According to HSE06 on r2SCAN geometries, an O atom (bonded to 3 In; 1.61 Å from the defect) at an O vacancy (charge +2; the missing O was bonded to 4 In; nearest metals In at 2.2 Å, In at 2.3 Å, In at 2.4 Å, In at 2.8 Å and Zn at 3.2 Å) in a-In-Zn-O (cation ratio In:Zn = 1:1) (remark: such values missed their lab check; a learned potential made the glass) has a nuclear quadrupole coupling constant C_Q of ¹⁷O of 3.62 MHz. At the PBEsol on r2SCAN geometries level, Ta-site Si in amorphous Ta40W35Si25 (mean of the per-site values) (remark: not checked against measurements; a learned potential made the glass; some hops differ from the host atom's; only 2 sites gave a value; sites were chosen for an easy hop of the host's atom) shows a binding energy of the solute–V_Ta pair at neighbouring sites (positive = bound) of -0.04 eV and a ΔEa vs Ta self-diffusion, vacancy hop (barrier difference − binding) of -0.70 eV. At the transition-state theory with Eckart tunneling on PW6B95-D3(BJ)//ωB97X-D3(BJ) level, the gas-phase addition reaction between Mo((CH3)3CN)2(N(CH3)2)2 and N2H4 that gives Mo((CH3)3CNH)((CH3)3CN)(N(CH3)2)2(NH2NH) (remark: not checked against measurements; may be far slower at low pressure) shows a log₁₀ of the rate coefficient in cm³ molecule⁻¹ s⁻¹ at 100 °C in the high-pressure limit of -29.8, a log₁₀ of the rate coefficient in cm³ molecule⁻¹ s⁻¹ at 200 °C in the high-pressure limit of -27.0, a log₁₀ of the rate coefficient in cm³ molecule⁻¹ s⁻¹ at 300 °C in the high-pressure limit of -25.0 and a log₁₀ of the rate coefficient in cm³ molecule⁻¹ s⁻¹ at 400 °C in the high-pressure limit of -23.5. At the HSE06+D3(BJ)//r2SCAN+rVV10 level, molybdenum cluster (n = 6) on a bare alpha-phase MoO3(010) substrate (unreacted on the surface) (remark: the same calculation in r2SCAN+rVV10 missed its lab check; an atom lies within the surface; a larger cell may hold a lower, longer shape; the program warned about an electronic state) shows an energy of the heaped or upright form relative to the flat-lying form of -0.91 eV. According to one-shot HSE06 on r2SCAN+rVV10 orbitals and geometries, a free-standing Hf0.5Zr0.5O2 slab (parent phase: monoclinic P21/c, orientation: (001), cation layers: 6) (layer-ordered Hf/Zr, (2×1) surface cell, no adsorbates, 1 Ba on Hf sites with 1 O vacancy per 53 Å² cell, dopants one cation layer below the surface on the face with the lower pre-doping vacuum level) (remark: not checked against measurements) has a solution energy per barium atom from rock-salt BaO, releasing monoclinic HfO2 of 0.441 eV per Ba. According to GGA-PBEsol, atomic chlorine adsorbed on the (110) surface of W [Im-3m, cubic] ((5 4 -1) vicinal slab, no reconstruction, steps ∥ [1-11], terraces 11.6 Å across, 1 Cl/8.2 Å of step, mid-terrace adsorption with 3-fold bonding to terrace W) (remark: converged only to about 0.04 eV) has a work function change relative to the clean surface of -0.14 eV. At the DD-r2SCAN + one-dimensional multiphonon theory with HSE06 coupling level, the N–H complex (N_O–H_i) in B4 ZnO (total magnetization (μB): 1 for q = +3, 0 for q = +2) (remark: one charge is never the lowest (negative U); the pair isn't bound at some charges; the repulsion is overstated; such values missed their lab check badly, and real capture can be far faster) shows a direct multiphonon hole capture cross-section at 300 K, charge state +2 of 1.1e-20 cm². At the r²SCAN level, Au on Al's site in IrAl [Pm-3m] shows a QTAIM atomic charge q(Au) of -0.37 e, a magnetic moment on the Au atom of 0 Bohr magnetons, a relaxation volume ΔV_rel of 6.1 Å^3, a minimum Au-Ir distance of 2.70 Å and a minimum Au-Al distance of 2.96 Å.